DFT results

Q: What does GGA-PBEsol give for the band of the Si-O stretch of OH bonded to Si (mixed with the motion of the slab's own bonds; one mode per cell) at the reacting site after the step O-HfCl3* + H2Se → O-HfCl2(SeH)* + HCl (earlier: HfCl4 binds at O-H and loses Cl as HCl) on α-cristobalite SiO2(101) with 4.9 single silanols per nm² (1.6 nm² cell) (remark: not checked against measurements; the product may have lower forms)?
A: The IR intensity per cell from the dynamic dipole normal to the surface is 43 km/mol.